According to B3LYP-D4/C-PCM with no outer waters, the [Sb(C4H4O6)(OH)4]⁻ anion in water (octahedral, singlet, ligand bound by 1 alcohol O and 1 carboxyl O, protonated at alcohol O and carboxyl O; ligand, in any protonation state: L-tartrate) has an O–H bond length of the H with the most positive partial charge of 0.985 angstrom, a ZPE of 384.2 kJ/mol and an antimony coordination number (CN) of 6.

At the B3LYP-D4/C-PCM with no outer waters level, the [Sc(C2O4)2(H2O)3]⁻ anion in water (pentagonal bipyramidal, singlet, ligand bound by 4 carboxyl O; ligand, in any protonation state: oxalate) shows an O–H bond length of the H with the most positive partial charge of 0.971 angstrom, a ZPE of 328.9 kJ/mol and a scandium coordination number (CN) of 7.

According to B3LYP-D4/C-PCM with no outer waters, the aqueous [Sr(C6H5O7)(OH)(H2O)4]²⁻ ion (distorted square antiprismatic, singlet, ligand bound by 1 alcohol OH and 2 carboxyl O, protonated at coordinated alcohol O; ligand, in any protonation state: citrate) has an O–H bond length of the H with the most positive partial charge of 0.969 angstrom, a ZPE of 586.9 kJ/mol and a strontium coordination number (CN) of 8.

At the B3LYP-D4/C-PCM with no outer waters level, the [WO2(C6H5O3)(OH)2]⁻ anion in water (distorted octahedral, singlet, ligand bound by 1 carbonyl O and 1 phenolic O; ligand, in any protonation state: maltolate) shows an O–H bond length of the H with the most positive partial charge of 0.969 angstrom, a ZPE of 352.5 kJ/mol and a tungsten coordination number (CN) of 6.

According to B3LYP-D4/C-PCM with no outer waters, aqueous-phase [Te(C2HO4)(OH)3] (seesaw, singlet, ligand bound by 1 carboxyl O, protonated at carboxyl O; ligand, in any protonation state: oxalate) has an O–H bond length of the H with the most positive partial charge of 0.981 angstrom, a ZPE of 203.2 kJ/mol and a tellurium coordination number (CN) of 4.

At the B3LYP-D4/C-PCM with no outer waters level, aqueous-phase [Pt(C2H3O2)(OH)(H2O)2] (square planar, singlet, ligand bound by 1 carboxyl O; ligand, in any protonation state: acetate) shows an O–H bond length of the H with the most positive partial charge of 0.975 angstrom, a ZPE of 301.0 kJ/mol and a platinum coordination number (CN) of 4.

At the B3LYP-D4/C-PCM with no outer waters level, the aqueous [Hf(C6H4O2)2(OH)2]²⁻ ion (distorted octahedral, singlet, ligand bound by 4 phenolic O; ligand, in any protonation state: catecholate) shows an O–H bond length of the H with the most positive partial charge of 0.966 angstrom, a ZPE of 514.3 kJ/mol and a hafnium coordination number (CN) of 6.

According to B3LYP-D4/C-PCM with no outer waters, the dication [Ti(NH3)(OH)(H2O)4]²⁺ in water (six-coordinate octahedral, total spin 1/2) has an O–H bond length of the H with the most positive partial charge of 0.972 angstrom, a ZPE of 387.1 kJ/mol and a titanium coordination number (CN) of 6.

According to B3LYP-D4/C-PCM with no outer waters, aqueous-phase [Pt(SO4)(OH)2(H2O)3] (octahedral, singlet, ligand bound by 1 sulfuryl O; ligand, in any protonation state: sulfate) has an O–H bond length of the H with the most positive partial charge of 0.978 angstrom, a ZPE of 323.1 kJ/mol and a platinum coordination number (CN) of 6.

At the B3LYP-D4/C-PCM with no outer waters level, aqueous-phase [Zr(C7H3NO4)(OH)2(H2O)2] (pentagonal bipyramidal, singlet, ligand bound by 2 carboxyl O and 1 ring N; ligand, in any protonation state: dipicolinate) shows an O–H bond length of the H with the most positive partial charge of 0.971 angstrom, a ZPE of 443.2 kJ/mol and a zirconium coordination number (CN) of 7.

According to B3LYP-D4/C-PCM with no outer waters, the dication [Cd(C3H4N2)2(H2O)4]²⁺ in water (octahedral, singlet, ligand bound by 2 ring N, protonated at ring N ×2; ligand, in any protonation state: pyrazole) has an O–H bond length of the H with the most positive partial charge of 0.971 angstrom, a ZPE of 633.1 kJ/mol and a cadmium coordination number (CN) of 6.

At the B3LYP-D4/C-PCM with no outer waters level, [Co(C9H6NO)(H2O)4]⁺ in aqueous solution (octahedral, quartet, ligand bound by 1 phenolic O and 1 ring N; ligand, in any protonation state: 8-hydroxyquinolinate) shows an O–H bond length of the H with the most positive partial charge of 0.971 angstrom, a ZPE of 597.3 kJ/mol and a cobalt coordination number (CN) of 6.